First-principles data

According to r2SCAN ΔSCF on r2SCAN+rVV10 geometries, an N atom (bonded to N, and to Hf of the surface) of intact adsorbed N2 on clean monoclinic HfO$_{2}$(001) surface (coverage 0.95 per nm²) (remark: not checked against measurements; the surface is metastable, as it has a lower form) has an initial-state part of the N 1s shift (relative to N bonded to N in gaseous N2) of 1.51 eV.